Formula & Symmetry & System & Theory & Closest N-Al contact [angstrom] & Closest N-Nb contact [angstrom] & Distance between the N atom and the closest Al site of the perfect lattice [angstrom] \\
\hline
NbAl$_{3}$ & I4/mmm & $\mathrm{N_{i}}$, most stable site, N next to 5 Al and 1 Nb & r2SCAN & 1.96 & 2.18 & 1.92 \\